Simulation summary

rhombohedral Bi2Te2S (space group R3m) by r2SCAN+rVV10 and r2SCAN (remark: signs depend on the cell's orientation) => piezoelectric stress constant (e15) -0.61 C/m², piezoelectric stress constant (e22) 0.51 C/m², piezoelectric stress constant (e31) -0.33 C/m², piezoelectric stress constant (e33) -0.72 C/m²
orthorhombic Ca2MgSb2 (space group Cmc21) by r2SCAN+rVV10 and r2SCAN (remark: signs depend on the cell's orientation) => piezoelectric stress constant (e15) 0.01 C/m², piezoelectric stress constant (e24) -0.15 C/m², piezoelectric stress constant (e31) 0.19 C/m², piezoelectric stress constant (e32) -0.53 C/m², piezoelectric stress constant (e33) 0.93 C/m²
rhombohedral Zn3Al2SeS5 (space group R3) by DFT-r2SCAN (remark: signs depend on the cell's orientation) => piezoelectric stress constant (e11) 0.01 C/m², piezoelectric stress constant (e14) 0.02 C/m², piezoelectric stress constant (e15) -0.13 C/m², piezoelectric stress constant (e22) -0.01 C/m², piezoelectric stress constant (e31) -0.09 C/m², piezoelectric stress constant (e33) 0.15 C/m²
monoclinic CaLa2B10O19 (space group C2) by DFT-r2SCAN (remark: signs depend on the cell's orientation) => piezoelectric stress constant (e34) -0.17 C/m², piezoelectric stress constant (e36) 0.09 C/m²